DFT results

PET-MAD-S 1.6 (machine-learned potential) predicts that Rb2InBiCl6 [R3] has a modulus of rigidity (Hill average) of 5.92 GPa, a Hill Young's modulus E_H of 15.79 GPa, an elastic stiffness c11 of 26.51 GPa, an elastic stiffness c12 of 15.37 GPa, an elastic stiffness c13 of 12.17 GPa and an elastic stiffness c33 of 16.57 GPa. HSE06 hybrid DFT gives NaZnIrH6 [F-43m] a theoretical E_g^dir of 4.546 eV. DFT-LDA predicts that Cs2K2AuCl3 [No. 123] has a directional harmonic mean hole mass ⟨1/m_h*⟩⁻¹ of 0.655 mₑ, a modulus of rigidity (Hill average) of 7.97 GPa, a Hill Young's modulus E_H of 21.00 GPa, a highest zone-center phonon frequency of the computed cell of 158.5 cm^-1, a formation energy referenced to the Pm-3m phases of K4AuCl3 and Cs4AuCl3 of 38.31 meV per atom and a ν_VRH of 0.318. DFT (PBEsol) gives AgAlGeSe3S [P1] (remark: doubtful) a directional harmonic mean hole mass ⟨1/m_h*⟩⁻¹ of 0.348 mₑ. SCAN predicts that ZnAlPS [R3m] has an average electron effective mass of 0.37 mₑ. DFT (PBEsol) gives Zr2CO [No. 160] (remark: without LO-TO splitting) a highest Γ-point phonon frequency of 655 cm^-1. HSE06+D3(BJ) gives Mo2ReSSe5 [No. 8] ((001) in-plane biaxial strain of -2.4%) a theoretical band-gap energy of 0.00 eV. DFT (PBEsol) predicts that Sc5YO9 [No. 157] has a lowest optical phonon frequency at Γ (imaginary shown as negative) of 76.23 cm^-1.